formula & system & method & remark & result \\
\hline
hydrogen-passivated Si(111) surface with one H per outermost Si atom & S atom (in SH; bonded to H, and to Si of the surface) of reacted atomic S (turned into SH (with H from the slab, on Si)), coverage 0.87 per nm² & r²SCAN+rVV10 & other products may be lower & bond distance R(S–H) 1.35 Å; distance from adsorbate S to the bonded surface Si atom 2.16 Å; height along the surface normal, measured from the adsorbate-free slab's topmost heavy atom 2.1 Å \\
bare W(110) surface & S atom (bonded to 2 H, and to 2 W of the surface) of intact adsorbed H2S, coverage 0.88 per nm² & r²SCAN+rVV10 & at best metastable, as a reacted form is lower & bond distance R(S–H) 1.36 Å; distance from adsorbate S to the bonded surface W atom 2.44 Å; height along the surface normal, measured from the adsorbate-free slab's topmost heavy atom 2.1 Å \\
clean (10$\bar{1}$0) surface of wurtzite ZnO & S atom (bonded to H and C, and to Zn of the surface) of intact adsorbed EtSH, coverage 0.75 per nm² & r²SCAN+rVV10 & at best metastable, as a reacted form is lower & bond distance R(S–H) 1.35 Å; bond distance R(S–C) 1.83 Å; distance from adsorbate S to the bonded surface Zn atom 2.39 Å; height along the surface normal, measured from the adsorbate-free slab's topmost heavy atom 2.1 Å \\